DFT results

| compound | symmetry | system | method | result |
|---|---|---|---|---|
| americium(III) arsenate | I4_1/a | for T = 600 K | r2SCAN meta-GGA | third- to second-order force ratio F_3/F_2 in percent at classical thermal displacements 21; 4ph percentage of the scattering rate of heat-carrying modes 6; coherence contribution to lattice thermal conductivity in percent 9 |
| Sr6Te5Se | C2/m | for T = 300 K | r²SCAN+rVV10 | third- to second-order force ratio F_3/F_2 in percent at classical thermal displacements 20; 4ph percentage of the scattering rate of heat-carrying modes 12 |